* interstitial O solute at the asymmetric grain boundary in MnP-type NiSi with boundary planes (2 -3 5) and (-1 0 -1) and misorientation angle 104°, site at rank 111 of 156 in descending stability according to a machine-learned interatomic potential, solute atoms per area 0.79 nm⁻²: DFT-PBEsol (remark: not checked against measurements; may depend on the cell's size) segregation energy from its most stable site in bulk NiSi (negative if bound) -0.56 eV